DFT results

Crystal; Case; Functional; Remark; d_min(Si–F) [Å]; Longest Si–F bond length [Å]; Si–N bond length to the surface [Å]; Si–Ta bond length to the surface [Å]; Height above the topmost non-hydrogen atom of the adsorbate-free surface [Å]
clean, distorted cubic TaN(100) surface; Si atom (bonded to 4 F, and to N and Ta of the surface) of intact adsorbed SiF4, coverage 0.65 × 10¹⁴ cm⁻²; r2SCAN+rVV10; "the thin slab distorts; the surface is metastable, as it has a lower form; partly dissociated, with a bond stretched by over 18%"; 1.60; 1.85; 2.20; 2.69; 1.5